Compound	Space group	System	Method	Remark	Result
VSn4S8Se2	P3m1	-	r²SCAN+rVV10	-	net magnetization 0.07 μB per atom
AgCrF$_{5}$	Immm, #71	no spin	r2SCAN meta-GGA	doubtful: the average over energy may be far from the value at the Fermi level itself, and can even change the other way	near-Fermi-level density of states (DOS, window half-width ≈ 0.4 eV) 1.025 states/eV per atom